La2IrAg [R3m] by PET-OMat-S (machine-learned potential) (remark: without LO-TO splitting) => ω_max(Γ) 139 1/cm
Ti2Ru3PtAl2 [I-4m2, No. 119] by PBEsol+DMFT => largest paramagnetic-state d-shell local moment at long times 0.040 μB, largest instantaneous d-shell moment m_inst 1.526 μB